* initially bare Ru(0001), then modified (added O: 5.3 per nm²), recoil ejection of Ru from the surface, kick along the outward normal to the Ru atom, which has 9 Ru-Ru and 2 Ru-O bonds to the surface and lies 1.21 Å below the highest atom, 0.76 nm² cell at 0 K, one trajectory after a recoil of 11.19 eV: r2SCAN molecular dynamics surface-normal KE of Ru (t = 111.2 fs) 1.74 eV, surface-normal KE of Ru (t = 144.2 fs) 0.94 eV, surface-normal KE of Ru (t = 186.2 fs) 0.53 eV